DFT results

## a-InGaZnO (In:Ga:Zn = 5:1:3), Zn atom (bonded to 4 O; to 5 O without the defect; 2.23 Å from the defect) at an O vacancy holding two H (charge +2; as one H on metal and a hydroxyl; the missing O was bonded to 2 In, 1 Ga and 1 Zn; nearest metals In at 2.2 Å, Zn at 2.2 Å, In at 2.3 Å, Ga at 2.3 Å and In at 3.4 Å)
HSE06 on r2SCAN geometries results
remark: such values missed their lab check; a learned potential made the glass
C_Q(⁶⁷Zn): 41.3 MHz